Simulation summary

Task: estimate the N12 result for orthorhombic calcium bismuth indium sulfide (Ca2BiInS5) in Cmc2_1.
Answer: directional harmonic mean hole mass ⟨1/mh*⟩⁻¹ 0.659 m_e

Q: What does AM05 give for Al2TeSe2 in P1 (remark: doubtful)?
A: The directional harmonic mean hole mass ⟨1/mh*⟩⁻¹ is 0.588 m_e.

Q: What does GGA-PBEsol give for orthorhombic RbKC2O2 in Cmcm (+3% strain applied along the [010] axis) (remark: doubtful)?
A: The directional harmonic mean hole mass ⟨1/mh*⟩⁻¹ is 2.670 m_e.

Task: estimate the r²SCAN result for ZnHg2Te3 in Cmc21 (remark: doubtful: the gap is so narrow that the bands may be inverted).
Answer: directional harmonic mean hole mass ⟨1/mh*⟩⁻¹ 0.061 m_e

Task: estimate the GGA-PBEsol result for trigonal Cd6S5Se in P31m.
Answer: directional harmonic mean hole mass ⟨1/mh*⟩⁻¹ 0.292 m_e

Q: What does r²SCAN+rVV10 give for Li2ThBi2 in P-3m1 (at 1 GPa)?
A: The directional harmonic mean hole mass ⟨1/mh*⟩⁻¹ is 0.278 m_e.

Task: estimate the r²SCAN result for rhombohedral scandium tungsten oxide (Sc6WO12) in R-3.
Answer: directional harmonic mean hole mass ⟨1/mh*⟩⁻¹ 1.132 m_e

Q: What does r²SCAN+D3(BJ) give for monoclinic C4H9NO4Se in Pc (at 1 gigapascals)?
A: The directional harmonic mean hole mass ⟨1/mh*⟩⁻¹ is 1.905 m_e.